- Ba5Te4I (space group Immm): r²SCAN+rVV10 field gradient Vzz (I) 1.63 ×10²¹ V/m², field gradient's asymmetry (I) 0.65, quadrupole coupling size (I) 27.2 MHz, highest NQR line (I) 7.62 MHz
- Ga5PdSc3 (space group P-62m): DFT-r2SCAN field gradient Vzz (Sc) -2.01 ×10²¹ V/m², field gradient's asymmetry (Sc) 0.34, quadrupole coupling size (Sc) 10.7 MHz, highest NQR line (Sc) 2.27 MHz, field gradient Vzz (Pd) -0.12 ×10²¹ V/m², field gradient's asymmetry (Pd) 0.00